Computed values

Task: estimate the vdW-DF2 result for Zr6CO2 [P-31m].
Answer: mean density of states in a window of roughly ±0.4 eV centred on E_F 0.886 states/eV per atom

Task: estimate the DFT-HSE06 result for CaAgSb [Pnma].
Answer: calculated bandgap 0.46 eV

Q: What does DFT-HSE06 give for an O-for-F substitution (site 1 of 2) in francium potassium cadmium fluoride (Fr2KCdF6) [#87] (substituted fraction x = 1/18) (remark: doubtful: it includes the strain energy of another functional's geometry)?
A: The substitution energy E_sub is 3.81 eV.

Q: What does DFT-HSE06 give for a neutral N vacancy (site 6 of 6) in Sc3In2AlN6 [Pm] (48-atom cell)?
A: The calculated width of the largest electronic gap close to E_F is 0.967 eV and the calculated energy separation between the highest filled and lowest empty states is 0.000 eV.

Task: estimate the MACE-MPA-0 (machine-learned potential) result for zinc lead selenide (Zn3PbSe4) [#221].
Answer: modulus of rigidity (Hill average) 31.33 GPa, polycrystalline Young's modulus (Hill) 80.55 GPa, highest zone-center phonon frequency of the computed cell 180.8 cm^-1, Hill-averaged Poisson ratio 0.285, v_L (polycrystal) 3.942 km/s and transverse sound velocity v_t of the polycrystalline aggregate 2.160 km/s

Task: estimate the r2SCAN+D3(BJ) result for Au substituting for Te (6-fold site) in Te4O9 [R-3] (1 in 8) (remark: doubtful).
Answer: calculated width of the largest electronic gap close to E_F 1.631 eV

Q: What does r2SCAN+SOC give for Ir7Pt intermetallic [#225]?
A: The mean density of states in a window of roughly ±0.4 eV centred on E_F is 1.036 states/eV per atom.

Q: What does DFT-r2SCAN give for the (010) facet of TiNiCu2 intermetallic [#11] (5.6 Å thick film)?
A: The average nearest-neighbor distance ⟨d_NN⟩ is 2.405 Å, the separation of the film's two opposite outermost atomic planes is 3.856 Å and the shortest interatomic distance is 2.296 Å.

Q: What does DFT-HSE06 give for Bi substituting for Ta in TiTaSn4 [I4/mcm] (1 in 4)?
A: The substitution energy E_sub is 1.64 eV.

Q: What does SevenNet-0 (machine-learned potential) give for IrAgRu10Mo2W2 [#44]?
A: The volume per atom is 14.8 Å3/atom.

Task: estimate the BEEF-vdW result for a vanadium-for-Ta substitution in hafnium tantalum tin selenide (HfTaSnSe6) [#156] (substituted fraction x = 1/4).
Answer: net spin magnetic moment per cell 2.724 μ_B and maximum atom-resolved spin moment 1.953 μ_B

Q: What does r2SCAN+D4 give for the (010) facet of Cd2Mg2STe3 [#8] (11.1 Å thick film)?
A: The surface energy per unit area is 0.41 J m-2.

Q: What does DFT (LDA) give for W2O3I4 [C2/m] (remark: doubtful: it includes the strain energy of another functional's geometry)?
A: The heat of formation is -1.47 eV atom⁻¹.

Q: What does r2SCAN+rVV10 give for HfPd9Zn2 [P4/mmm]?
A: The mean density of states in a window of roughly ±0.4 eV centred on E_F is 0.751 states/eV per atom.

Q: What does DFT (LDA) give for Ta5B2P [Fmmm]?
A: The mean density of states in a window of roughly ±0.4 eV centred on E_F is 0.225 states/eV per atom.

Task: estimate the DFT-HSE06 result for Nb3WMo8 intermetallic [#71].
Answer: calculated bandgap 0.00 eV